Simulation summary

1. trigonal Fe1 Mn1 Te2 in P-3m1, No. 164, (10-10)-oriented surface, 7.0 Å film: AM05 work function 4.35 eV